[r²SCAN] Be4Te3O (space group Amm2, #38) (remark: doubtful: the cell and its end members may not have kept one structure): formation energy referenced to the P42/mnm phases of BeO and BeTe = 426.3 meV per atom